Calculated properties

Crystal	System	Method	Remark	Result
a (110) superlattice of perovskite SrTiO3 and SrHfO3	1 and 3 cation planes in turn, stress-free, space group P21, pseudocubic axes a ≤ b, single domain at 0 K and fixed strain	DFT (LDA)	not checked against measurements; the cell is polar, so this may be a frozen ferroelectric's response; omits the quantum motion that keeps real SrTiO3 non-polar	secant permittivity along the layer normal between ±1 MV/cm 37.1; induced polarization perpendicular to the layers at E = 1 MV/cm 3.19 μC/cm²; stored energy density U at 1 MV/cm along the stacking direction 1.59 J/cm³
perovskite (BaTiO$_{3}$)_8 containing 4 Ba-site Na and 4 Ti-site Ta	one special quasirandom structure, stress-free, SG Cc, pseudocubic axes a ≤ b ≤ c, single domain, 0 K, clamped	DFT-PBEsol	the same calculation in r2SCAN+rVV10 missed its lab check; the cell is polar, so this may be a frozen ferroelectric's response	ε$_{r}$ along a between E = −1 and +1 MV/cm 113; field-induced polarization along a at 1 MV/cm (stiffer sense) 8.39 μC/cm²; energy stored per unit volume at 1 MV/cm along a, in the less easily polarised sense 3.84 J/cm³; polarization change ΔP along a under 1 MV/cm applied in the dielectrically softer sense 11.51 μC/cm²; energy storage density at 1 MV/cm along the a axis, in the softer sense 5.42 J/cm³
anatase-structured TiO$_{2}$–ZrO$_{2}$ ordered as a (001) superlattice	2/1 layers, no applied stress, C2/c, ideal anatase a, b, c with a ≤ b, uniform domain at 0 K, clamped	DFT (LDA)	the same calculation in r2SCAN+rVV10 missed its lab check; one mode may be slightly unstable	secant permittivity along the layer normal between ±1 MV/cm 21.4; induced polarization perpendicular to the layers at E = 1 MV/cm 1.80 μC/cm²; stored energy density U at 1 MV/cm along the stacking direction 0.90 J/cm³
anatase TiO$_{2}$ supercell of 12 formula units with 2 Mg and 4 Sb substituting for Ti	most stable ordering identified (P$\bar{1}$), optimized at zero stress, undistorted anatase axes labeled so that a ≤ b, single-domain state at 0 K and fixed strain	DFT (LDA)	the same calculation in r2SCAN+rVV10 missed its lab check	large-signal permittivity along b over ±1 MV/cm 28.0; field-induced polarization along b at 1 MV/cm 2.39 μC/cm²; ESD at 1 MV/cm along b 1.19 J/cm³
Ruddlesden-Popper Sr4Zr3O10	(001) film at -2% biaxial strain, space group P21/c, the ideal Ruddlesden-Popper cell's axes a ≤ b, single domain at 0 K and fixed strain	DFT-PBEsol	not checked against measurements; the Ruddlesden-Popper cell can't hold tilts that may lower it	large-signal ε$_{r}$ (E ⊥ film plane, ±1 MV/cm) 24.4; induced out-of-plane polarisation at a field of 1 MV/cm 2.07 μC/cm²; stored energy density U (E = 1 MV/cm, out of plane) 1.03 J/cm³
rutile TiO2 with 1 Mg for Ti and 2 Sb for Ti in 16 formula units	lowest arrangement found, stress-free, space group Cm, the ideal rutile cell's axes a ≤ b, single domain at 0 K and fixed strain	r²SCAN+rVV10 with PBEsol's Born charges and ε∞	this method missed its lab check; the rutile cell can't hold a distortion that may lower it; functionals disagree on whether it's polar; the cell is polar, so this may be a frozen ferroelectric's response; its symmetry isn't settled; undoped rutile TiO2 comes out much too soft	ε$_{r}$ along c between E = −1 and +1 MV/cm 228; field-induced polarisation along c at 1 MV/cm, stiffer sense 18.57 μC/cm²; electrostatic energy density stored under a c-axis field of 1 MV/cm in the stiffer sense 6.72 J/cm³; dielectric polarization induced by a c-axis bias of 1 MV/cm of the softer polarity 21.57 μC/cm²; electrostatic energy density stored under a field of 1 MV/cm applied in the softer sense of the c axis 7.73 J/cm³
perovskite BaZrO3 with 1 Y for Zr and 1 interstitial H in 8 formula units	lowest arrangement found, stress-free, space group P1, pseudocubic axes a ≤ b ≤ c, single domain at 0 K and fixed strain	DFT (LDA)	not checked against measurements; the cell is polar, so this may be a frozen ferroelectric's response	large-signal permittivity along b over ±1 MV/cm 52.7; induced polarization along b at 1 MV/cm (stiffer sense) 4.50 μC/cm²; charged energy density for a b-axis field of 1 MV/cm with the dielectrically stiffer polarity 2.24 J/cm³; field-induced polarization at 1 MV/cm along b in the softer sense 4.66 μC/cm²; energy stored per unit volume in a 1 MV/cm field along the softer of the ±b directions 2.33 J/cm³
perovskite BaTiO$_{3}$/BaZrO$_{3}$ (001) superlattice	3 and 1 cation planes in turn, stress-free, space group Pmc21, pseudocubic axes a ≤ b, single domain at 0 K and fixed strain	DFT (LDA)	the same calculation in r2SCAN+rVV10 missed its lab check; the cell is polar, so this may be a frozen ferroelectric's response	secant permittivity along the layer normal between ±1 MV/cm 90.3; induced polarization perpendicular to the layers at E = 1 MV/cm 7.90 μC/cm²; stored energy density U at 1 MV/cm along the stacking direction 3.82 J/cm³